transition-state theory on RPBE with r2SCAN+rVV10's prefactor predicts that a single Co adatom at a B step (with a triangular microfacet) of Au(111) (remark: the same calculation in r2SCAN+rVV10 missed its lab check on barriers; only a scale, as the barrier is under 3 kT) has a rate per path of hopping on the terrace (250 °C) of 1.7e+11 s⁻¹ and a rate per path of hopping on the terrace (400 °C) of 2.9e+11 s⁻¹.
optB88-vdW//rev-vdW-DF2 predicts that Si2Cl6 on IrSi(011) (axes b < a < c), Si termination, precovered with 10.2 P per nm² (in-plane cell area 1.57 nm²) (remark: the same calculation in rev-vdW-DF2 missed its lab check on clean surfaces) has an adsorption energy (negative if bound) of -0.74 eV and a change in adsorption energy from the clean surface (positive if weaker) of -0.02 eV.